With r2SCAN with spin–orbit coupling, we obtain for hole transport in YbAuSb [P63mc, no. 186] (remark: The undoped crystal's own electrons and holes change the coefficient by 10 μV/K or more up to 10²¹ per cm³ at 300 K, up to 10²¹ at 600 K and up to 10²¹ at 900 K, and the second set's often at heavier doping and lower temperature too. Those values, of which some even have their sign reversed, hang on the overlap, and on giving electrons and holes the same relaxation time. r2SCAN can close a real gap) a thermopower S with 1e+18 carriers/cm³ at 600 K of -102 uV/K, a thermopower S with 1e+19 carriers/cm³ at 600 K of -102 uV/K, a thermopower S with 1e+20 carriers/cm³ at 600 K of -102 uV/K and a thermopower S with 1e+21 carriers/cm³ at 600 K of -108 uV/K.

Calculations on holes in YNbN2 [P63/mmc] with r2SCAN with spin–orbit coupling (remark: The undoped crystal's own electrons and holes change the coefficient by 10 μV/K or more up to 10¹⁸ per cm³ at 300 K, up to 10¹⁹ at 600 K and up to 10²⁰ at 900 K, and the second set's often at heavier doping and lower temperature too. Those values, of which some even have their sign reversed, hang on the gap, and on giving electrons and holes the same relaxation time. r2SCAN usually makes a gap too narrow. HSE06 gives these bands a gap of 0.35 eV) yield a thermopower S with 1e+18 carriers/cm³ at 600 K of 31 uV/K, a thermopower S with 1e+19 carriers/cm³ at 600 K of 92 uV/K and a thermopower S with 1e+20 carriers/cm³ at 600 K of 73 uV/K.

With HSE06 with spin–orbit coupling, we obtain for hole transport in Ba3Ge2B6O16 [P-1, no. 2] (remark: The holes are so heavy that they may hop rather than move in bands, which the calculation assumes) a thermopower S with 1e+18 carriers/cm³ at 600 K of 774 uV/K, a thermopower S with 1e+19 carriers/cm³ at 600 K of 576 uV/K, a thermopower S with 1e+20 carriers/cm³ at 600 K of 377 uV/K and a thermopower S with 1e+21 carriers/cm³ at 600 K of 177 uV/K.

With hybrid DFT (HSE06), we obtain for hole transport in ErAgSn [P63mc, no. 186] a thermopower S with 1e+18 carriers/cm³ at 600 K of -20 uV/K, a thermopower S with 1e+19 carriers/cm³ at 600 K of -20 uV/K, a thermopower S with 1e+20 carriers/cm³ at 600 K of -19 uV/K and a thermopower S with 1e+21 carriers/cm³ at 600 K of 10 uV/K.

Calculations on electron carriers in molybdenum sulfide selenide [P-6m2, no. 187] with HSE06 with spin–orbit coupling yield a thermopower S with 1e+18 carriers/cm³ at 600 K of -582 uV/K, a thermopower S with 1e+19 carriers/cm³ at 600 K of -384 uV/K, a thermopower S with 1e+20 carriers/cm³ at 600 K of -188 uV/K and a thermopower S with 1e+21 carriers/cm³ at 600 K of -44 uV/K.

With r2SCAN with spin–orbit coupling, we obtain for holes in Cd3SiO5 [P4/nmm] a thermopower S with 1e+18 carriers/cm³ at 600 K of 806 uV/K, a thermopower S with 1e+19 carriers/cm³ at 600 K of 608 uV/K, a thermopower S with 1e+20 carriers/cm³ at 600 K of 411 uV/K and a thermopower S with 1e+21 carriers/cm³ at 600 K of 225 uV/K.

Calculations on electron carriers in barium tetraborate [Pnma, no. 62] with HSE06 with spin–orbit coupling yield a thermopower S with 1e+18 carriers/cm³ at 600 K of -697 uV/K, a thermopower S with 1e+19 carriers/cm³ at 600 K of -498 uV/K, a thermopower S with 1e+20 carriers/cm³ at 600 K of -302 uV/K and a thermopower S with 1e+21 carriers/cm³ at 600 K of -117 uV/K.

With hybrid DFT (HSE06), we obtain for holes in TaVO5 [P21/c] a thermopower S with 1e+18 carriers/cm³ at 600 K of 752 uV/K, a thermopower S with 1e+19 carriers/cm³ at 600 K of 553 uV/K, a thermopower S with 1e+20 carriers/cm³ at 600 K of 355 uV/K and a thermopower S with 1e+21 carriers/cm³ at 600 K of 158 uV/K.

Calculations on hole transport in Ba2Cd2As3 [C2/m, no. 12] with r2SCAN with spin–orbit coupling (remark: The undoped crystal's own electrons and holes change the coefficient by 10 μV/K or more up to 10¹⁹ per cm³ at 600 K and up to 10¹⁹ at 900 K, and the second set's often at heavier doping and lower temperature too. Those values, of which some even have their sign reversed, hang on the gap, and on giving electrons and holes the same relaxation time. r2SCAN usually makes a gap too narrow. HSE06 gives these bands a gap of 0.65 eV) yield a thermopower S with 1e+18 carriers/cm³ at 600 K of 82 uV/K, a thermopower S with 1e+19 carriers/cm³ at 600 K of 316 uV/K, a thermopower S with 1e+20 carriers/cm³ at 600 K of 153 uV/K and a thermopower S with 1e+21 carriers/cm³ at 600 K of 7 uV/K.

With r2SCAN with spin–orbit coupling, we obtain for holes in In6WO12 [R-3] (remark: The holes are so heavy that they may hop rather than move in bands, which the calculation assumes) a thermopower S with 1e+18 carriers/cm³ at 600 K of 847 uV/K, a thermopower S with 1e+19 carriers/cm³ at 600 K of 649 uV/K, a thermopower S with 1e+20 carriers/cm³ at 600 K of 451 uV/K and a thermopower S with 1e+21 carriers/cm³ at 600 K of 256 uV/K.

Calculations on hole transport in lithium nitridotungstate [P42/nmc, no. 137] with r2SCAN with spin–orbit coupling yield a thermopower S with 1e+18 carriers/cm³ at 600 K of 726 uV/K, a thermopower S with 1e+19 carriers/cm³ at 600 K of 528 uV/K, a thermopower S with 1e+20 carriers/cm³ at 600 K of 334 uV/K and a thermopower S with 1e+21 carriers/cm³ at 600 K of 164 uV/K.

Calculations on hole transport in Na2MgPb [P63/mmc, no. 194] with r2SCAN with spin–orbit coupling (remark: The undoped crystal's own electrons and holes change the coefficient by 10 μV/K or more up to 10²⁰ per cm³ at 300 K, up to 10²⁰ at 600 K and up to 10²⁰ at 900 K, and the second set's often at heavier doping and lower temperature too. Those values, of which some even have their sign reversed, hang on the overlap, and on giving electrons and holes the same relaxation time. r2SCAN can close a real gap. HSE06 gives these bands no gap) yield a thermopower S with 1e+18 carriers/cm³ at 600 K of -6 uV/K, a thermopower S with 1e+19 carriers/cm³ at 600 K of -4 uV/K, a thermopower S with 1e+20 carriers/cm³ at 600 K of 9 uV/K and a thermopower S with 1e+21 carriers/cm³ at 600 K of 39 uV/K.

Calculations on holes in BaPdO3 [P63mc] with HSE06 with spin–orbit coupling yield a thermopower S with 1e+18 carriers/cm³ at 600 K of 815 uV/K, a thermopower S with 1e+19 carriers/cm³ at 600 K of 617 uV/K, a thermopower S with 1e+20 carriers/cm³ at 600 K of 418 uV/K and a thermopower S with 1e+21 carriers/cm³ at 600 K of 218 uV/K.

Calculations on electrons in In2AlN3 [Cmc21] with r2SCAN with spin–orbit coupling yield a thermopower S with 1e+18 carriers/cm³ at 600 K of -350 uV/K, a thermopower S with 1e+19 carriers/cm³ at 600 K of -168 uV/K and a thermopower S with 1e+20 carriers/cm³ at 600 K of -53 uV/K.

With r2SCAN with spin–orbit coupling, we obtain for holes in CaPdTeO6 [P-31c] (remark: The holes are so heavy that they may hop rather than move in bands, which the calculation assumes) a thermopower S with 1e+18 carriers/cm³ at 600 K of 826 uV/K, a thermopower S with 1e+19 carriers/cm³ at 600 K of 628 uV/K, a thermopower S with 1e+20 carriers/cm³ at 600 K of 430 uV/K and a thermopower S with 1e+21 carriers/cm³ at 600 K of 233 uV/K.

With r2SCAN with spin–orbit coupling, we obtain for electron carriers in ScGaO3 [R-3, no. 148] a thermopower S with 1e+18 carriers/cm³ at 600 K of -834 uV/K, a thermopower S with 1e+19 carriers/cm³ at 600 K of -636 uV/K, a thermopower S with 1e+20 carriers/cm³ at 600 K of -437 uV/K and a thermopower S with 1e+21 carriers/cm³ at 600 K of -238 uV/K.

With r2SCAN with spin–orbit coupling, we obtain for electron carriers in Sr2InTaO6 [Fm-3m, no. 225] a thermopower S with 1e+18 carriers/cm³ at 600 K of -813 uV/K, a thermopower S with 1e+19 carriers/cm³ at 600 K of -615 uV/K, a thermopower S with 1e+20 carriers/cm³ at 600 K of -417 uV/K and a thermopower S with 1e+21 carriers/cm³ at 600 K of -228 uV/K.

With HSE06 with spin–orbit coupling, we obtain for hole transport in BiCuO2 [P21/m, no. 11] a thermopower S with 1e+18 carriers/cm³ at 600 K of 763 uV/K, a thermopower S with 1e+19 carriers/cm³ at 600 K of 565 uV/K, a thermopower S with 1e+20 carriers/cm³ at 600 K of 368 uV/K and a thermopower S with 1e+21 carriers/cm³ at 600 K of 185 uV/K.

With HSE06 with spin–orbit coupling, we obtain for hole transport in Cu2CdGeTe3Se [Cm, no. 8] a thermopower S with 1e+18 carriers/cm³ at 600 K of 494 uV/K, a thermopower S with 1e+19 carriers/cm³ at 600 K of 328 uV/K, a thermopower S with 1e+20 carriers/cm³ at 600 K of 164 uV/K and a thermopower S with 1e+21 carriers/cm³ at 600 K of 64 uV/K.

With r2SCAN with spin–orbit coupling, we obtain for electron carriers in tantalum nitride [I41md, no. 109] (remark: The undoped crystal's own electrons and holes change the coefficient by 10 μV/K or more up to 10¹⁸ per cm³ at 600 K and up to 10¹⁹ at 900 K, and the second set's often at heavier doping and lower temperature too. Those values, of which some even have their sign reversed, hang on the gap, and on giving electrons and holes the same relaxation time. r2SCAN usually makes a gap too narrow. HSE06 gives these bands a gap of 0.75 eV) a thermopower S with 1e+18 carriers/cm³ at 600 K of -496 uV/K, a thermopower S with 1e+19 carriers/cm³ at 600 K of -448 uV/K, a thermopower S with 1e+20 carriers/cm³ at 600 K of -263 uV/K and a thermopower S with 1e+21 carriers/cm³ at 600 K of -128 uV/K.

With r2SCAN with spin–orbit coupling, we obtain for electrons in Ag2MgSiSe3S [Cm] a thermopower S with 1e+18 carriers/cm³ at 600 K of -376 uV/K, a thermopower S with 1e+19 carriers/cm³ at 600 K of -189 uV/K and a thermopower S with 1e+20 carriers/cm³ at 600 K of -61 uV/K.

With HSE06 with spin–orbit coupling, we obtain for holes in Ca3BN3 [P4/mmm] a thermopower S with 1e+18 carriers/cm³ at 600 K of 660 uV/K, a thermopower S with 1e+19 carriers/cm³ at 600 K of 462 uV/K, a thermopower S with 1e+20 carriers/cm³ at 600 K of 264 uV/K and a thermopower S with 1e+21 carriers/cm³ at 600 K of 79 uV/K.

With r2SCAN with spin–orbit coupling, we obtain for holes in Rb2PtI6 [Fm-3m] (remark: The undoped crystal's own electrons and holes change the coefficient by 10 μV/K or more up to 10¹⁹ per cm³ at 600 K and up to 10²⁰ at 900 K, and the second set's often at heavier doping and lower temperature too. Those values, of which some even have their sign reversed, hang on the gap, and on giving electrons and holes the same relaxation time. r2SCAN usually makes a gap too narrow. HSE06 gives these bands a gap of 0.91 eV) a thermopower S with 1e+18 carriers/cm³ at 600 K of -127 uV/K, a thermopower S with 1e+19 carriers/cm³ at 600 K of 356 uV/K, a thermopower S with 1e+20 carriers/cm³ at 600 K of 287 uV/K and a thermopower S with 1e+21 carriers/cm³ at 600 K of 126 uV/K.

With r2SCAN with spin–orbit coupling, we obtain for hole transport in Ba3B6O11F2 [P21, no. 4] (remark: The holes are so heavy that they may hop rather than move in bands, which the calculation assumes) a thermopower S with 1e+18 carriers/cm³ at 600 K of 762 uV/K, a thermopower S with 1e+19 carriers/cm³ at 600 K of 564 uV/K, a thermopower S with 1e+20 carriers/cm³ at 600 K of 365 uV/K and a thermopower S with 1e+21 carriers/cm³ at 600 K of 158 uV/K.

Calculations on holes in NH4Be2(BO3)F2 [R3] with HSE06 with spin–orbit coupling yield a thermopower S with 1e+18 carriers/cm³ at 600 K of 788 uV/K, a thermopower S with 1e+19 carriers/cm³ at 600 K of 590 uV/K, a thermopower S with 1e+20 carriers/cm³ at 600 K of 392 uV/K and a thermopower S with 1e+21 carriers/cm³ at 600 K of 196 uV/K.

Calculations on holes in Bi3ScO6 [R-3] with r2SCAN with spin–orbit coupling yield a thermopower S with 1e+18 carriers/cm³ at 600 K of 721 uV/K, a thermopower S with 1e+19 carriers/cm³ at 600 K of 522 uV/K, a thermopower S with 1e+20 carriers/cm³ at 600 K of 325 uV/K and a thermopower S with 1e+21 carriers/cm³ at 600 K of 132 uV/K.

Calculations on electron carriers in CuAl3As2Se2 [P-4m2, no. 115] with HSE06 with spin–orbit coupling yield a thermopower S with 1e+18 carriers/cm³ at 600 K of -572 uV/K, a thermopower S with 1e+19 carriers/cm³ at 600 K of -376 uV/K, a thermopower S with 1e+20 carriers/cm³ at 600 K of -190 uV/K and a thermopower S with 1e+21 carriers/cm³ at 600 K of -65 uV/K.

Calculations on electron carriers in L12 Pd3Sn [Pm-3m, no. 221] with r2SCAN with spin–orbit coupling (remark: The undoped crystal's own electrons and holes change the coefficient by 10 μV/K or more up to 10²¹ per cm³ at 300 K, up to 10²¹ at 600 K and up to 10²¹ at 900 K, and the second set's often at heavier doping and lower temperature too. Those values, of which some even have their sign reversed, hang on the overlap, and on giving electrons and holes the same relaxation time) yield a thermopower S with 1e+18 carriers/cm³ at 600 K of 63 uV/K, a thermopower S with 1e+19 carriers/cm³ at 600 K of 63 uV/K, a thermopower S with 1e+20 carriers/cm³ at 600 K of 61 uV/K and a thermopower S with 1e+21 carriers/cm³ at 600 K of 5 uV/K.

With r2SCAN with spin–orbit coupling, we obtain for electron carriers in CdInPS [R3m, no. 160] a thermopower S with 1e+18 carriers/cm³ at 600 K of -312 uV/K, a thermopower S with 1e+19 carriers/cm³ at 600 K of -138 uV/K and a thermopower S with 1e+20 carriers/cm³ at 600 K of -45 uV/K.

With HSE06 with spin–orbit coupling, we obtain for electron carriers in BaInAsO [Pmc21, no. 26] a thermopower S with 1e+18 carriers/cm³ at 600 K of -437 uV/K, a thermopower S with 1e+19 carriers/cm³ at 600 K of -245 uV/K and a thermopower S with 1e+20 carriers/cm³ at 600 K of -92 uV/K.

With r2SCAN with spin–orbit coupling, we obtain for electron carriers in Be5Te3Se2 [I-4m2, no. 119] a thermopower S with 1e+18 carriers/cm³ at 600 K of -544 uV/K, a thermopower S with 1e+19 carriers/cm³ at 600 K of -348 uV/K, a thermopower S with 1e+20 carriers/cm³ at 600 K of -172 uV/K and a thermopower S with 1e+21 carriers/cm³ at 600 K of -59 uV/K.

With r2SCAN with spin–orbit coupling, we obtain for hole transport in K3NaP2O6F2 [P-3m1, no. 164] a thermopower S with 1e+18 carriers/cm³ at 600 K of 744 uV/K, a thermopower S with 1e+19 carriers/cm³ at 600 K of 546 uV/K, a thermopower S with 1e+20 carriers/cm³ at 600 K of 349 uV/K and a thermopower S with 1e+21 carriers/cm³ at 600 K of 160 uV/K.